Computed values

Calculations on the elementary step Zn(C₂H₅)₂Cl* + * → Zn(C₂H₅)Cl* + C₂H₅* on W(110) with rev-vdW-DF2 (remark: the path may not begin at the reactant's pose; a reactant or product has no intact minimum; further bonds break past the saddle) yield a stretched Zn-C bond length in the TS geometry (bond breaking) of 2.35 angstrom, an imaginary frequency of the transition state (magnitude, rigid slab) of 23 cm⁻¹, a net Bader charge of the adsorbate at the transition state of -0.49 e and a zero-point energy contribution to the forward activation barrier of 0.00 eV.